DFT results

Q: What does DFT (r2SCAN) give for Al$_4$Mn$_4$SiGe$_3$ (I4mm, no. 107) (remark: doubtful: it includes the strain energy of another functional's geometry)?
A: The ΔH$_f$ is -0.20 eV per atom.